When pyrite-type SiN2 (-1.2% axial strain in the [001] direction) is calculated with mBEEF, the ΔE vs. the undeformed cell is 2.906 meV/atom and the tension-positive uniaxial stress is -9.124 GPa.
When delafossite YCuO2 in R-3m (+1% biaxial strain in the (0001) plane) is calculated with PET-OMAD-S+D3(BJ) (machine-learned potential), the ΔE vs. the undeformed cell is 1.869 meV/atom and the average in-plane normal stress (+ tensile, − compressive) is 1.991 GPa.
When Ni1 Rh1 Ti4 in P4/mmm, no. 123 (-3% isotropic strain within the (001) plane) is calculated with PET-OMAD-S (machine-learned potential), the ΔE vs. the undeformed cell is 14.39 meV/atom and the average in-plane normal stress (+ tensile, − compressive) is -4.794 GPa.
We ran DFT (r2SCAN) on Ba1 Nb1 O8 P2 in P-3m1, no. 164 (shear strain of +1.12% between the [0001] and [1-100] directions) and found that its ΔE vs. the undeformed cell is 0.230 meV/atom and its tangential stress is 0.439 GPa.
We ran PET-OMat-S (machine-learned potential) on Ag2 Pd3 in P4/mmm, no. 123 (-1% isotropic strain within the (001) plane) and found that its ΔE vs. the undeformed cell is 1.112 meV/atom and its average in-plane normal stress (+ tensile, − compressive) is -1.066 GPa.
When C2 Ta1 V2 in R-3m, no. 166 (+1.6% biaxial (11-20) strain at constant perpendicular cell length) is calculated with PET-MAD-S 1.6 (machine-learned potential), the ΔE vs. the undeformed cell is 10.00 meV/atom and the average in-plane normal stress (+ tensile, − compressive) is 8.654 GPa.
We ran r2SCAN+rVV10 on tetragonal TiRh (+2% isotropic strain within the (001) plane) (remark: doubtful) and found that its ΔE vs. the undeformed cell is 6.348 meV/atom.
When HfZrPt12In2 in I4/mmm (+1.5% biaxial strain in the (110) plane) is calculated with PET-MAD-S 1.6 (machine-learned potential), the ΔE vs. the undeformed cell is 5.237 meV/atom and the average in-plane normal stress (+ tensile, − compressive) is 3.454 GPa.
When Ag1 Pd4 in R-3m, no. 166 (uniaxial ε_[11-20] = +2%, ε⊥ = 0) is calculated with DFT (r2SCAN), the ΔE vs. the undeformed cell is 4.748 meV/atom and the tension-positive uniaxial stress is 4.409 GPa.
We ran DFT (r2SCAN) on Al2 As3 Na2 in P21/c, no. 14 (-1.2% isotropic strain within the (010) plane) and found that its ΔE vs. the undeformed cell is 1.720 meV/atom and its average in-plane normal stress (+ tensile, − compressive) is -1.033 GPa.
We ran PET-OMAD-S (machine-learned potential) on CV2 in P-3m1 (-2% biaxial strain in the (11-20) plane) and found that its ΔE vs. the undeformed cell is 12.93 meV/atom and its average in-plane normal stress (+ tensile, − compressive) is -10.12 GPa.
We ran MACE-MPA-0 (machine-learned potential) on Co3 Cu3 Sn2 in Pmmm, no. 47 (uniaxial ε_[010] = +2%, ε⊥ = 0) and found that its ΔE vs. the undeformed cell is 2.749 meV/atom and its tension-positive uniaxial stress is 3.171 GPa.
We ran PET-OMat-S (machine-learned potential) on a free-standing 2D crystal of ordered NbS1.5Te0.5 (uniaxial strain εxx = +0.8%, x ∥ shortest lattice vector) and found that its ΔE vs. the undeformed cell is 0.310 meV/atom and its uniaxial stress (tension positive) is 0.362 N/m.
When Ni3CuAl6 in P3m1 (+2.25% shear strain between [1-100] and [0001]) is calculated with EAM (force field), the ΔE vs. the undeformed cell is 0.468 meV/atom and the tangential stress is 0.415 GPa.
We ran PET-MAD-S 1.6 (machine-learned potential) on calcium hydride in Fm-3m, no. 225 (-0.5% isotropic strain within the (001) plane) and found that its ΔE vs. the undeformed cell is 0.222 meV/atom and its average in-plane normal stress (+ tensile, − compressive) is -0.515 GPa.
We ran SevenNet-l3i5 (machine-learned potential) on Ga4 Sc1 Ta2 in I4/mmm, no. 139 (-1.5% isotropic strain within the (001) plane) and found that its ΔE vs. the undeformed cell is 4.278 meV/atom and its average in-plane normal stress (+ tensile, − compressive) is -2.586 GPa.